First-principles data

At the r2SCAN meta-GGA level, the (311) facet of PdLi3 (Fm-3m) (remark: perhaps lowered by a distortion) shows a γ_surf of 0.73 J/m^2.
At the r2SCAN meta-GGA level, the (100) facet of Al4Ru (P-42_1c) shows a γ_surf of 1.42 J/m^2.